Crystal, Space group, Functional, Hole mass (harmonic mean over directions) [m_e]
monoclinic Cd2Pb3Se2Te3, "Cm, #8", DFT-PBE, 0.682